First-principles data

Formula & Space group & Case & Functional & Remark & Result \\
\hline
Ge(100)-2×1 saturated with one OH and one H per dimer (OH groups aligned on one side of the row) & - & gain peak (mostly the O-H stretch of OH bonded to Ge and Hf) in the infrared difference spectrum (after less before, reacting groups only, field normal to the surface, 20 cm-1 line width) of the step O-H* + HfCl4 → O-HfCl3* + HCl, 1.3 nm² surface cell & r²SCAN+rVV10 & the product may have lower forms & band position (harmonic approximation) 3634 cm-1 \\
β-Si$_{3}$N$_{4}$(0001) with 6.0 NH$_{2}$/nm² and 6.0 NH/nm² & - & band of the rock of CH2 bonded to C and N (mixed with the rock of CH3 bonded to C; rock of NH2 bonded to Si; the lower in wavenumber of 2 such; one mode per cell) at the reacting site after the step N-H* + Hf(NEtMe)4 → N-Hf(NEtMe)3* + HNEtMe, 1.5 nm² surface cell & r²SCAN+rVV10 & such values missed their lab check in r2SCAN+rVV10; the product may have lower forms & band position (harmonic approximation) 807 cm-1 \\
InGaZnO4 & P2/m & N on O's site next to Si on Ga's site, Ga and Zn ordered in rows, charge +1, C1 symmetry, local vibrational mode: the highest of 4, mainly a stretch of O-Si & PBEsol at r²SCAN's lattice & its lab check passed, but had no case like this & harmonic wavenumber ν̃ 834 cm-1 \\
OH-terminated α-Al$_{2}$O$_{3}$(0001) with 15.3 bridging OH nm⁻² & - & band of the O-H stretch of weakly hydrogen-bonded OH bonded to two Al (mixed with the O-H stretch of hydrogen-bonded OH bonded to two Al; one mode per cell) at the reacting site before the step O-H* + O-MoF5* → (O)2MoF4* + HF (earlier: MoF6 binds at O-H and loses F as HF), 1.4 nm² surface cell & rev-vdW-DF2 & such values missed their lab check in r2SCAN+rVV10 & band position (harmonic approximation) 3660 cm-1 \\
alpha-cristobalite SiO$_{2}$ (101) surface carrying 4.9 × 10¹⁴ single silanols/cm² & - & band of the bend of OH bonded to Si (the higher in wavenumber of 2 such; one mode per cell) at the reacting site after the step O-H* + SiH3(NiPr2) → O-SiH3* + HNiPr2, 1.6 nm² surface cell & rev-vdW-DF2 & such values missed their lab check in r2SCAN+rVV10; the product may have lower forms; less sure, as it couples to atoms that were held & band position (harmonic approximation) 890 cm-1 \\
AlN(10-10), with one NH2 on each top Al and one H on each top N & - & band of the C-H stretch of CH3 bonded to N (mixed with the antisymmetric C-H stretch of CH3 bonded to N; the 2nd highest in wavenumber of 3 such; one mode per cell) at the reacting site after the step N-H* + Hf(NMe2)4 → N-Hf(NMe2)3* + HNMe2, 0.9 nm² cell & DFT-PBEsol & the product may have lower forms & band position (harmonic approximation) 2880 cm-1 \\
gaseous TiHCl2 & - & name: dichlorohydridotitanium & ωB97X-D3(BJ) & - & harmonic normal-mode frequency no. 1 of 6 counted from the lowest 91 cm-1; harmonic normal-mode frequency no. 2 of 6 counted from the lowest 97 cm-1; harmonic normal-mode frequency no. 3 of 6 counted from the lowest 412 cm-1; harmonic normal-mode frequency no. 4 of 6 counted from the lowest 424 cm-1; harmonic normal-mode frequency no. 5 of 6 counted from the lowest 583 cm-1; harmonic normal-mode frequency no. 6 of 6 counted from the lowest 1778 cm-1 \\
cubic In$_{2}$O$_{3}$ & - & vacancy-H pair (V$_{In}$–H$_{i}$), charge -2, C1 symmetry, local vibrational mode: the 2nd highest of 3, a bend or wag of H across its bond to O & RPBE at r²SCAN's lattice & - & harmonic wavenumber ν̃ 1023 cm-1 \\
4H-SiC & P6$_{3}$mc, #186 & Mg-Si pair (Mg$_{Si}$–Si$_{C}$), 4H polytype, charge 0, C3v symmetry, local vibrational mode: the highest of 2, mostly of atoms other than the defect's Mg, 2-fold degenerate, in a phonon gap & HSE06 at r²SCAN's lattice & its lab check passed, but had no case like this & harmonic wavenumber ν̃ 701 cm-1 \\
otherwise H-covered Si(110) & - & band of the Si-Si stretch of SiH3 bonded to Si (mixed with the motion of the slab's own bonds; Si-Si stretch of SiH2 bonded to two Si; one mode per cell) at the reacting site after the step Si2H6(g) → Si2H5* + H* (at two bonded surface atoms (bare Si and bare Si)), 1.3 nm² cell & DFT-PBEsol & the product may have lower forms; less sure, as it couples to atoms that were held & band position (harmonic approximation) 372 cm-1 \\
monoclinic ZrO$_{2}$ & - & Al-C pair (Al$_{Zr}$–C$_{O}$), charge +3, at a 3-fold site of O, C1 symmetry, local vibrational mode: the 3rd highest of 3 & PBEsol at r²SCAN's lattice & its lab check passed, but had no case like this; may lie within the host's longitudinal optical band & harmonic wavenumber ν̃ 802 cm-1 \\
monoclinic Hf1 O4 Zr1 & Pc, #7 & Si-vacancy pair (Si$_{Hf}$–V$_{Zr}$), polar orthorhombic phase, Hf and Zr in alternate (001) planes, charge -4, C1 symmetry, local vibrational mode: the highest of 4, mainly a stretch of O-Si & RPBE at r²SCAN's lattice & its lab check passed, but had no case like this & harmonic wavenumber ν̃ 1034 cm-1 \\
monoclinic HfO2 & P21/c & Sn on Hf's site next to interstitial N, charge +2, C1 symmetry, local vibrational mode: the highest of 2 & DFT-r2SCAN & its lab check passed, but had no case like this & harmonic wavenumber ν̃ 1109 cm-1; harmonic LVM frequency (defect nitrogen as ¹⁵N instead of ¹⁴N) 1085 cm-1; harmonic frequency ω with an O atom 1.35 Å away from the defect's N labeled as ¹⁸O instead of ¹⁶O 1093 cm-1 \\
(2×1)-reconstructed Si$_{0.5}$Ge$_{0.5}$(100) surface with each dimer atom capped by a single H & - & band of the bend of SiH bonded to three Ge (mixed with the bend of SiH bonded to two Ge and Si; 2 modes per cell) at the reacting site before the step Si-H* + Hf(NMe2)4 → Si-Hf(NMe2)3* + HNMe2, 1.2 nm² surface cell & DFT-PBEsol & one random arrangement of the alloy & mean harmonic wavenumber weighted by IR intensity 572 cm-1 \\
rutile GeO$_{2}$ & - & Si-vacancy pair (Si$_{Ge}$–V$_{Ge}$), charge -4, C1 but nearly Cs symmetry, local vibrational mode: the only one, mostly of atoms other than the defect's Si & HSE06 at r²SCAN's lattice & its lab check passed, but had no case like this & harmonic wavenumber ν̃ 984 cm-1 \\
gaseous BeCl2⁺ & - & doublet, cation of: beryllium dichloride & ωB97X-D3(BJ) & - & harmonic normal-mode frequency no. 1 of 4 counted from the lowest 60 cm-1; harmonic normal-mode frequency no. 2 of 4 counted from the lowest 137 cm-1; harmonic normal-mode frequency no. 3 of 4 counted from the lowest 245 cm-1; harmonic normal-mode frequency no. 4 of 4 counted from the lowest 745 cm-1 \\
gaseous TaH2Cl⁻ & - & quartet, anion of: chlorodihydridotantalum & ωB97X-D3(BJ) & a ground state's spin is unsure & harmonic normal-mode frequency no. 1 of 6 counted from the lowest 271 cm-1; harmonic normal-mode frequency no. 2 of 6 counted from the lowest 283 cm-1; harmonic normal-mode frequency no. 3 of 6 counted from the lowest 306 cm-1; harmonic normal-mode frequency no. 4 of 6 counted from the lowest 441 cm-1; harmonic normal-mode frequency no. 5 of 6 counted from the lowest 1578 cm-1; harmonic normal-mode frequency no. 6 of 6 counted from the lowest 1618 cm-1 \\
Ga1 N1 & - & F-F pair (F$_{N}$–F$_{N}$), charge +2, C1 symmetry, local vibrational mode: the 2nd highest of 2, in a phonon gap & PBEsol at r²SCAN's lattice & its lab check passed, but had no case like this & harmonic wavenumber ν̃ 340 cm-1 \\